First-principles data

Within r2SCAN, Cl2InTl (Pmmn, orthorhombic) is found to have a high-frequency dielectric constant ε∞ (r2SCAN) of 5.38. Within r2SCAN, ordered Cs0.75Rb0.25O (Pmm2, orthorhombic) is found to have a high-frequency dielectric constant ε∞ (r2SCAN) of 2.92. Within r2SCAN, AsBa3Br3 (Pm-3m, cubic) is found to have a high-frequency dielectric constant ε∞ (r2SCAN) of 4.58. Cu2Te (Fm-3m) was studied in r2SCAN, where its high-frequency dielectric constant ε∞ (r2SCAN) equals 20.09. Measurements on Cu2Te (hexagonal, P6/mmm) find an electronic permittivity of 17. Within r2SCAN, AuNa3Te2 (Ibam, orthorhombic) is found to have a high-frequency dielectric constant ε∞ (r2SCAN) of 4.75. Within r2SCAN, antimony chloride oxide (SbOCl) (C2/m, monoclinic) is found to have a high-frequency dielectric constant ε∞ (r2SCAN) of 4.34. KSnGeH (P3m1) was studied in r2SCAN, where its high-frequency dielectric constant ε∞ (r2SCAN) equals 10.01. Ca2InO10Ta3 (P4/mmm, tetragonal) was studied in r2SCAN, where its high-frequency dielectric constant ε∞ (r2SCAN) equals 4.49. Within r2SCAN, AsClGa (P-3m1, trigonal) is found to have a high-frequency dielectric constant ε∞ (r2SCAN) of 6.17. N2SeZr2 (P63/mmc, hexagonal) was studied in r2SCAN, where its high-frequency dielectric constant ε∞ (r2SCAN) equals 9.34. Within r2SCAN, CaGeMg (Pnma, orthorhombic) is found to have a high-frequency dielectric constant ε∞ (r2SCAN) of 15.85. Within r2SCAN, GeLiSbTe3 (P3m1, trigonal) is found to have a high-frequency dielectric constant ε∞ (r2SCAN) of 24.33. Within r2SCAN, O5TeTlV (Pna21, orthorhombic) is found to have a high-frequency dielectric constant ε∞ (r2SCAN) of 5.05. Within r2SCAN, Cu3K3P2 (R-3m, rhombohedral) is found to have a high-frequency dielectric constant ε∞ (r2SCAN) of 6.94. Within r2SCAN, tin difluoride (SnF2) (Fdd2, orthorhombic) is found to have a high-frequency dielectric constant ε∞ (r2SCAN) of 3.08. CdP2SrZn (P21/m, monoclinic) was studied in r2SCAN, where its high-frequency dielectric constant ε∞ (r2SCAN) equals 9.62.